Simulation summary

When BaH$_2$S$_2$ in Cmc2$_1$, orthorhombic is calculated with r2SCAN+rVV10, the frequency of the lowest Γ-point optical mode is -119 cm^-1 and the max. Gamma-point phonon frequency (incl. LO/TO splitting) is 2645 cm^-1.

We ran r2SCAN+rVV10 on Bi$_2$UO$_6$ in P$\bar{3}$m1, trigonal and found that its frequency of the lowest Γ-point optical mode is 65 cm^-1, its max. Gamma-point phonon frequency (incl. LO/TO splitting) is 704 cm^-1 and its average frequency of the IR-active modes is 115 cm^-1.

When Cd$_3$Si$_6$P$_8$ in P4$_3$32, cubic is calculated with r2SCAN+rVV10, the frequency of the lowest Γ-point optical mode is 51 cm^-1 and the max. Gamma-point phonon frequency (incl. LO/TO splitting) is 525 cm^-1.

When hexagonal GaTe is calculated with r2SCAN+rVV10, the frequency of the lowest Γ-point optical mode is 17 cm^-1 and the max. Gamma-point phonon frequency (incl. LO/TO splitting) is 288 cm^-1.